DFT results

We ran PBEsol0 on Rb2TlSbO4 [Imm2] and found that its theoretical band gap Eg is 4.63 eV.